| Formula | Space group | Case | Method | Remark | Result |
|---|---|---|---|---|---|
| MgCd2ZnTe4 | I-4, tetragonal | - | HSE06 | - | calculated width of the largest electronic gap close to E_F 2.089 eV; calculated HOMO-LUMO gap 2.089 eV |
| AuSn2 | Pbca, orthorhombic | (001) surface plane, 17.7 Å film | PBEsol | - | surface energy per unit area 0.65 J m-2 |
| InAlAsSb | R3m | (11-20) surface, 4.4 Å film | PBEsol | doubtful: it includes the strain energy of another functional's geometry | surface energy per unit area 0.41 J m-2 |
| ordered Sn0.25Ge0.75O2 | P2, monoclinic | - | PBEsol | - | static relative permittivity 14.7 |